formula	space group	case	method	remark	result
TaZrS2Se2	Pm, monoclinic	-	r²SCAN+D3(BJ)	-	energy of formation -1.4 eV/atom
YAl2InN4	Cmmm	-	PW91	-	mean electron mass 0.14 m_e
HfTiMo2Si4	C2/m	neutral Mo-on-Ti antisite, 32-atom cell, from the pure elements	r²SCAN+D3(BJ)-ATM	doubtful: it includes the strain energy of another functional's geometry	defect formation energy 1.0 eV
YSc4N5	C2/m	S substituting for N (next to 6 Sc), 1 in 15	PBE	-	computed gap between filled and empty levels 0.000 eV